DFT results

Q: What does HSE06 hybrid DFT give for vanadium replacing Sc in cubic scandium sesquioxide (Wyckoff 24d, CN = 6 (O), d_avg = 2.12 Å)?
A: The closest vanadium–oxygen distance, charge state -1 is 2.14 Å and the off-center displacement of V (charge state -1) is 0.02 Å.

Task: estimate the r2SCAN meta-GGA result for vanadium (V, which isn't a vacancy) on Sr's site in cubic SrTiO3 [Pm-3m].
Answer: closest vanadium–oxygen distance, charge state 0 2.02 Å and off-center displacement of V (charge state 0) 0.96 Å

Q: What does HSE06 hybrid DFT give for vanadium replacing Si in zircon-type hafnium(IV) silicate?
A: The closest vanadium–oxygen distance, charge state +1 is 1.67 Å, the off-center displacement of V (charge state +1) is 0.00 Å, the closest vanadium–oxygen distance, charge state 0 is 1.74 Å, the off-center displacement of V (charge state 0) is 0.00 Å, the closest vanadium–oxygen distance, charge state -1 is 1.82 Å and the off-center displacement of V (charge state -1) is 0.00 Å.

Task: estimate the r2SCAN meta-GGA result for vanadium replacing Ta in ferroelectric lithium metatantalate [R3c].
Answer: closest vanadium–oxygen distance, charge state +4 1.67 Å, off-center displacement of V (charge state +4) 0.64 Å, closest vanadium–oxygen distance, charge state +3 1.72 Å, off-center displacement of V (charge state +3) 0.59 Å, closest vanadium–oxygen distance, charge state +2 1.72 Å and off-center displacement of V (charge state +2) 0.33 Å